Computed values

At the r2SCAN level, ZrCu3 (Cmcm, No. 63) (non-spin-polarized) shows a heat of formation of -0.1 eV atom⁻¹.
According to r2SCAN, a (110)-oriented Co4IrGa8 surface (P4/mmm, No. 123) has a surface energy of 1.3 J/m^2.
According to r2SCAN, Pu5AgHg2 (Cmcm, No. 63) has a heat of formation of -0.2 eV atom⁻¹.
At the r2SCAN level, BaWF8 (P4nc, No. 104) shows a calculated energy gap of 3.7 eV.
At the r2SCAN+rVV10 level, the (10-10) surface of wurtzite MgTe (P63mc) shows an ionization energy of 6.1 eV.
At the r2SCAN level, CaRhAl (Pnma, No. 62) shows a density of 4.86 g/cm³, a cohesion energy of 4.41 eV atom⁻¹ and an electronic density of states at the Fermi level N(EF) of 0.481 per eV per atom.
According to r2SCAN+U, Ru2VO6 (P2_1, No. 4) has a maximum magnetic moment on an individual atom of 0.90 μB and a magnetization of 0.00 T.
According to r2SCAN+rVV10, KFeSeS (Cc, No. 9) has a maximum magnetic moment on an individual atom of 3.23 μB and a magnetization of 0.00 T.
At the r2SCAN level, MoAl12 (Im-3, No. 204) shows a density of 3.26 g/cm³, a ΔE vs. competing phases of 15 meV per atom, a cohesion energy of 3.86 eV atom⁻¹ and an electronic density of states at the Fermi level N(EF) of 0.27 per eV per atom. As measured, it has a density of 3.28 g/cm³ (pycnometric).
According to r2SCAN, TaRu7 (P-6m2) has an Allen-Dynes logarithmic average frequency ωln calculated with the r2SCAN functional of 19.9 meV, a clean-limit London penetration depth (r2SCAN) of 44 nm, a coherence length ξ of the defect-free superconductor calculated with the r2SCAN functional of 46 nm, a Fermi-surface variation of the superconducting energy gap Δ calculated with r2SCAN of 34 % and a twice the first moment of the Eliashberg function α²F(ω) in r2SCAN of 333 meV².
At the r2SCAN level, Cr7Ge (I4/mmm, No. 139) shows an atomic volume of 13 A^3/atom.
According to r2SCAN, CsHgTeO3 (R-3m, No. 166) has a calculated energy gap of 2.7 eV.
According to HSE06, AlGeO3 (P-31m) has a calculated smallest direct gap of 5.04 eV.
At the r2SCAN+U level, Cu3MnRh4O9 (P-6m2, No. 187) shows a bulk modulus B of 193 GPa.
According to r2SCAN, Ti3Sn (Pm-3n, No. 223) has a density of 5.95 g/cm³, a ΔE vs. competing phases of -48 meV per atom, a cohesion energy of 4.67 eV atom⁻¹ and an electronic density of states at the Fermi level N(EF) of 0.61 per eV per atom. Experimentally, Ti3Sn (P63/mmc) has a density of 6 g/cm³.
According to r2SCAN+rVV10, Sc3BSe6 (Pnma, No. 62) has a heat of formation of -1.5 eV atom⁻¹.